{"compound": "P21 Te2O5(001) on P63mc GaN(10-10)", "method": "r²SCAN+rVV10", "separation work [J m⁻²]": 1.35, "shortest distance across the interface [Å]": 1.87, "interface dipole (ID) [eV]": 0.969}